Task: estimate the DFT (r2SCAN) result for SrLaZnRuO₆ (space group P2₁, no. 4).
Answer: compression modulus 156 GPa

Q: What does r²SCAN+rVV10 give for a (010) slab of YInSe₃ (space group Cmc2₁, no. 36)?
A: The E_vac − E_VBM (semilocal DFT) is 6.31 eV and the electron affinity χ from a semilocal functional is 4.59 eV.

Q: What does DFT (r2SCAN) give for FeGeSi₃₀ (space group P1, no. 1)?
A: The E_form is 0.08 eV/atom.

Task: estimate the HSEsol result for CuTi₁₆Sn₃O₄₀ (space group P1, no. 1).
Answer: ρ 4.86 g/cm^3 and signed distance to the hull of all other phases (positive above) 71 meV atom⁻¹

Q: What does r²SCAN+D4 give for ordered BTe₀.₀₆₂₅Se₀.₉₃₇₅ (space group Cm, no. 8)?
A: The E_form is -0.20 eV/atom.

Q: What does HSEsol give for CrVO4-type InPO₄?
A: The calculated smallest direct gap is 4.89 eV, the calculated energy gap including spin-orbit interaction is 4.58 eV, the ρ is 4.87 g/cm^3 and the signed distance to the hull of all other phases (positive above) is -55 meV atom⁻¹.
When it is measured, the band gap is 3.8 eV and the density is 4.9 g/cm³.

Q: What does DFT (r2SCAN) give for the (110) surface of NiBe (space group Pm-3m) (no spin)?
A: The surface energy γ is 2.52 J/m².

Q: What does r²SCANh give for AgZn₂BO₄ (space group I-42m, no. 121)?
A: The net magnetic moment μ is 0.00 Bohr magnetons per atom.

Q: What does HSE06+D3 give for Ag₂CdSiSe₄ (space group I-42m, no. 121)?
A: The mean atomic volume is 24.7 Å3/atom.

Q: What does hybrid DFT (HSE06) give for MgGeBr₄ (space group R-3m, no. 166)?
A: The calculated smallest direct gap is 3.37 eV.

Task: estimate the r²SCAN+rVV10 result for a neutral Sb vacancy in ScSbS3 (space group P21/m) (Sb-rich).
Answer: E_form 1.69 eV

Task: estimate the r²SCAN+rVV10 result for Ag₂Cd₂SnSe₅ (space group C2/m, no. 12).
Answer: calculated band-gap energy 0.00 eV